DFT results

TASK run on Mg replacing Ga, plus added H, near the interface of an amorphous Al2O3 layer on amorphous InGaZnO4, in the amorphous InGaZnO4, 2.3 Å away from interface 1 (remark: one site in one model; one charge is only metastable; includes a wider rearrangement of the stack; involves a charge at which the stack's own anions bond to each other; the same calculation in HSE06 missed its lab check) finished: Et − Ev (+2/0), a-InGaZnO4 = -0.06 eV
TASK run on C on O's site near the interface of amorphous SiO2 on amorphous InGaZnO4, 1.7 Å into the amorphous InGaZnO4 from interface 1 (remark: one site in one model; a metastable level in HSE06; the glass itself may hold the carrier; includes a wider rearrangement of the stack; an unsure charge correction; the same calculation in HSE06 missed its lab check) finished: Et − Ev (+5/+4), a-InGaZnO4 = 0.65 eV